La2Rh4InGe3 (space group P-4m2, tetragonal) by DFT (r2SCAN) → germanium 4p occupation number per atom 2.7, germanium 4p band centre (filled states only, Fermi level at zero) -3.39 eV
Ti4Ru5Sn (space group P4/mmm, tetragonal) by DFT (r2SCAN) → tin 5p occupation number per atom 2.6, tin 5p band centre (filled states only, Fermi level at zero) -4.87 eV
Sr2PtAg (space group P21/m, monoclinic) by DFT (r2SCAN) → platinum 5d occupation number per atom 9.5, platinum 5d band centre (filled states only, Fermi level at zero) -2.61 eV, silver 4d occupation number per atom 9.9, silver 4d band centre (filled states only, Fermi level at zero) -5.15 eV
Sr3Y2O6 (space group I4/mmm) by DFT (r2SCAN) → yttrium 4d occupation number per atom 1.4, centre of gravity of the occupied Y 4d states with respect to the top of the valence band -2.01 eV, oxygen 2p occupation number per atom 5.1, centre of gravity of the occupied O 2p states with respect to the top of the valence band -1.42 eV
Y3Ga4Al4 (space group Immm, orthorhombic) by DFT (r2SCAN) → aluminum 3p occupation number per atom 2.1, aluminum 3p band centre (filled states only, Fermi level at zero) -3.82 eV
K2NaRhBr6 (space group P21/c, monoclinic) by r2SCAN+rVV10 → potassium 3p occupation number per atom 6.0, centre of gravity of the occupied K 3p states with respect to the top of the valence band -12.28 eV, rhodium 4d occupation number per atom 7.8, centre of gravity of the occupied Rh 4d states with respect to the top of the valence band -1.88 eV, bromine 4p occupation number per atom 5.5, centre of gravity of the occupied Br 4p states with respect to the top of the valence band -1.91 eV
BaPt2Ge2 (space group C2/m, monoclinic) by DFT (r2SCAN) → barium 5p occupation number per atom 6.0, barium 5p band centre (filled states only, Fermi level at zero) -13.84 eV, platinum 5d occupation number per atom 9.0, platinum 5d band centre (filled states only, Fermi level at zero) -3.69 eV, germanium 4s occupation number per atom 1.6, germanium 4s band centre (filled states only, Fermi level at zero) -8.59 eV
Y3UO7 (space group Cmcm, orthorhombic) by r2SCAN+U → oxygen 2p occupation number per atom 4.8, centre of gravity of the occupied O 2p states with respect to the top of the valence band -3.10 eV
Ba2GdPuO6 (space group Fm-3m, cubic) by r2SCAN+U → plutonium 6d occupation number per atom 1.7, centre of gravity of the occupied Pu 6d states with respect to the top of the valence band -3.21 eV, plutonium 5f occupation number per atom 4.7, centre of gravity of the occupied Pu 5f states with respect to the top of the valence band -1.53 eV, oxygen 2p occupation number per atom 4.9, centre of gravity of the occupied O 2p states with respect to the top of the valence band -2.17 eV
NdZn5 (space group P6/mmm, hexagonal) by DFT (r2SCAN) → neodymium 5d occupation number per atom 3.1, neodymium 5d band centre (filled states only, Fermi level at zero) -2.15 eV, zinc 3d occupation number per atom 10, zinc 3d band centre (filled states only, Fermi level at zero) -7.66 eV
CuCo4GaSe8 (space group F-43m, cubic) by DFT (r2SCAN) → copper 3d occupation number per atom 9.7, centre of gravity of the occupied Cu 3d states with respect to the top of the valence band -2.34 eV, cobalt 3d occupation number per atom 7.7, centre of gravity of the occupied Co 3d states with respect to the top of the valence band -1.79 eV, gallium 4s occupation number per atom 1.1, centre of gravity of the occupied Ga 4s states with respect to the top of the valence band -7.85 eV
KFeB4O6F3 (space group P21/c, monoclinic) by r2SCAN+U → potassium 3p occupation number per atom 6.0, centre of gravity of the occupied K 3p states with respect to the top of the valence band -12.77 eV, iron 3d occupation number per atom 6.2, centre of gravity of the occupied Fe 3d states with respect to the top of the valence band -3.15 eV, boron 2p occupation number per atom 1.0, centre of gravity of the occupied B 2p states with respect to the top of the valence band -7.50 eV
Ag(AsF6)F (space group Pnma, orthorhombic) by DFT (r2SCAN) → silver 4d occupation number per atom 9.3, centre of gravity of the occupied Ag 4d states with respect to the top of the valence band -1.81 eV, arsenic 4s occupation number per atom 0.6, centre of gravity of the occupied As 4s states with respect to the top of the valence band -9.59 eV, arsenic 4p occupation number per atom 0.9, centre of gravity of the occupied As 4p states with respect to the top of the valence band -5.84 eV
Ta9NbO25 (space group I-4, tetragonal) by DFT (r2SCAN) → tantalum 5d occupation number per atom 2.3, centre of gravity of the occupied Ta 5d states with respect to the top of the valence band -3.73 eV, niobium 4d occupation number per atom 2.6, centre of gravity of the occupied Nb 4d states with respect to the top of the valence band -3.33 eV, oxygen 2p occupation number per atom 4.9, centre of gravity of the occupied O 2p states with respect to the top of the valence band -2.41 eV
Rb3Ca2UO6 (space group C2/m, monoclinic) by r2SCAN+U → rubidium 4p occupation number per atom 5.9, centre of gravity of the occupied Rb 4p states with respect to the top of the valence band -11.45 eV, uranium 6d occupation number per atom 1.7, centre of gravity of the occupied U 6d states with respect to the top of the valence band -3.58 eV, uranium 5f occupation number per atom 2.6, centre of gravity of the occupied U 5f states with respect to the top of the valence band -1.46 eV
Pd4Ga3Si (space group R3, rhombohedral) by DFT (r2SCAN) → palladium 4d occupation number per atom 9.3, palladium 4d band centre (filled states only, Fermi level at zero) -4.13 eV, gallium 4s occupation number per atom 1.1, gallium 4s band centre (filled states only, Fermi level at zero) -7.29 eV, gallium 4p occupation number per atom 2.1, gallium 4p band centre (filled states only, Fermi level at zero) -4.55 eV
Fr2TaPo3O12 (space group R-3m, rhombohedral) by DFT (r2SCAN) → tantalum 5d occupation number per atom 2.3, tantalum 5d band centre (filled states only, Fermi level at zero) -4.33 eV, polonium 6p occupation number per atom 1.3, polonium 6p band centre (filled states only, Fermi level at zero) -5.79 eV, oxygen 2p occupation number per atom 4.9, oxygen 2p band centre (filled states only, Fermi level at zero) -2.96 eV
La6Ru2RhAu (space group R3, rhombohedral) by DFT (r2SCAN) → rhodium 4d occupation number per atom 8.3, rhodium 4d band centre (filled states only, Fermi level at zero) -2.74 eV, gold 5d occupation number per atom 9.5, gold 5d band centre (filled states only, Fermi level at zero) -5.32 eV
PrNiSi2 (space group Cmcm, orthorhombic) by DFT (r2SCAN) → praseodymium 5d occupation number per atom 2.4, praseodymium 5d band centre (filled states only, Fermi level at zero) -2.72 eV, nickel 3d occupation number per atom 8.9, nickel 3d band centre (filled states only, Fermi level at zero) -2.43 eV, silicon 3p occupation number per atom 2.8, silicon 3p band centre (filled states only, Fermi level at zero) -3.33 eV
SrAu2Bi4 (space group Cmmm, orthorhombic) by r2SCAN+rVV10 → gold 5d occupation number per atom 9.7, gold 5d band centre (filled states only, Fermi level at zero) -4.54 eV, bismuth 6s occupation number per atom 1.9, bismuth 6s band centre (filled states only, Fermi level at zero) -10.83 eV, bismuth 6p occupation number per atom 3.3, bismuth 6p band centre (filled states only, Fermi level at zero) -2.75 eV
La2ScPt3Al4 (space group P-4m2, tetragonal) by DFT (r2SCAN) → lanthanum 5d occupation number per atom 2.2, lanthanum 5d band centre (filled states only, Fermi level at zero) -2.26 eV, lanthanum 4f occupation number per atom 0.2, lanthanum 4f band centre (filled states only, Fermi level at zero) -1.82 eV, scandium 3d occupation number per atom 1.8, scandium 3d band centre (filled states only, Fermi level at zero) -1.66 eV
MnAuTe2 (space group R-3m) by r2SCAN+rVV10 → manganese 3d occupation number per atom 5.4, manganese 3d band centre (filled states only, Fermi level at zero) -3.46 eV, gold 5d occupation number per atom 9.7, gold 5d band centre (filled states only, Fermi level at zero) -3.35 eV, tellurium 5s occupation number per atom 1.8, tellurium 5s band centre (filled states only, Fermi level at zero) -11.57 eV
Sr2La3PaN6 (space group C2/m) by DFT (r2SCAN) → lanthanum 5d occupation number per atom 1.6, centre of gravity of the occupied La 5d states with respect to the top of the valence band -1.69 eV, lanthanum 4f occupation number per atom 0.2, centre of gravity of the occupied La 4f states with respect to the top of the valence band -1.11 eV, protactinium 6d occupation number per atom 2.2, centre of gravity of the occupied Pa 6d states with respect to the top of the valence band -2.07 eV
SrPdP (space group P-6m2, hexagonal) by DFT (r2SCAN) → palladium 4d occupation number per atom 9.4, palladium 4d band centre (filled states only, Fermi level at zero) -3.17 eV, phosphorus 3p occupation number per atom 4.2, phosphorus 3p band centre (filled states only, Fermi level at zero) -2.71 eV